1. KBa3NbO6 (R-3c): r2SCAN meta-GGA electron mass (in the ab plane) 1.8 m_e, electron mass (along c) 1.1 m_e
2. C15 LaMg2 (Fd-3m): r2SCAN meta-GGA shear modulus 21.9 GPa, Young's modulus 54.9 GPa, Poisson ratio 0.26, density 3.67 g/cm³, hydrostatic bulk modulus 37.4 GPa, universal anisotropy index 0.14; vs experimental value: density 3.677 g/cm³